First-principles data

Task: estimate the PBE result for chalcopyrite-type zinc tin antimonide.
Answer: magnetic moment per atom 0.00 μ_B/atom

Task: estimate the r2SCAN+U result for Cd₂VTcO₆ (P2₁/c, #14).
Answer: magnetic moment per atom 0.00 μ_B/atom

Task: estimate the r2SCAN+rVV10 result for LiMnScS₃ (P6₃22, #182).
Answer: magnetic moment per atom 0.00 μ_B/atom

Q: What does r2SCAN+rVV10 give for Pd₂SeS₂Cl (C2/m, #12)?
A: The magnetic moment per atom is 0.00 μ_B/atom.

Q: What does r2SCAN+U give for Li₃Ni₂AlO₆ (C2/m, #12)?
A: The magnetic moment per atom is 0.00 μ_B/atom.

Task: estimate the r2SCAN result for ScZr4NbAl2 (I4/mmm).
Answer: magnetic moment per atom 0.00 μ_B/atom

Task: estimate the r2SCAN result for SrZnSb₂ (Pnma, #62).
Answer: magnetic moment per atom 0.00 μ_B/atom

Task: estimate the r2SCAN+U result for CdNiF₅ (P1̄, #2).
Answer: magnetic moment per atom 0.29 μ_B/atom

Task: estimate the r2SCAN result for Cs₂KPd₃Tl₄ (R3m, #160).
Answer: magnetic moment per atom 0.00 μ_B/atom

Task: estimate the r2SCAN+rVV10 result for PtSeS (Pnma, #62).
Answer: magnetic moment per atom 0.00 μ_B/atom

Q: What does r2SCAN give for LaSbSiO₆ (P312, #149)?
A: The magnetic moment per atom is 0.00 μ_B/atom.

When NiFe2O4 (inverse spinel, Fd-3m) is measured, the saturation moment per atom is 0.329 μB (extrapolated to 0 K).
Task: estimate the r2SCAN result for diiron nickel tetraoxide (R3m, #160).
Answer: magnetic moment per atom 0.71 μ_B/atom

Q: What does r2SCAN give for Li₃Ga₂ (R3̄m, #166)?
A: The magnetic moment per atom is 0.00 μ_B/atom.

Q: What does r2SCAN give for Pd₃Sb (I4̄, #82)?
A: The magnetic moment per atom is 0.00 μ_B/atom.

Task: estimate the r2SCAN result for BaSc(BO3)(CO3) (R3c).
Answer: magnetic moment per atom 0.00 μ_B/atom

Task: estimate the r2SCAN+rVV10 result for Np₃Te₄ (I4̄3d, #220).
Answer: magnetic moment per atom 1.86 μ_B/atom

Task: estimate the PBE result for thenardite-type silver(I) sulfate.
Answer: magnetic moment per atom 0.00 μ_B/atom

Task: estimate the r2SCAN result for BaSr2CaZn4 (Pmmn).
Answer: magnetic moment per atom 0.00 μ_B/atom

Q: What does r2SCAN give for LaPt₃ (Pm3̄m, #221)?
A: The magnetic moment per atom is 0.00 μ_B/atom.

Task: estimate the r2SCAN result for Li₂AlGe (Fm3̄m, #225).
Answer: magnetic moment per atom 0.00 μ_B/atom

Task: estimate the r2SCAN result for K₄FeTe₃O₁₂ (R3̄m, #166).
Answer: magnetic moment per atom 0.00 μ_B/atom

Task: estimate the r2SCAN result for Cu₅F₁₄ (P1̄, #2).
Answer: magnetic moment per atom 0.05 μ_B/atom

Task: estimate the r2SCAN+D3 result for RbZr₃I₆ (P1̄, #2).
Answer: magnetic moment per atom 0.00 μ_B/atom

Q: What does r2SCAN+rVV10 give for Li₇Ca₂N (P2/m, #10)?
A: The magnetic moment per atom is 0.00 μ_B/atom.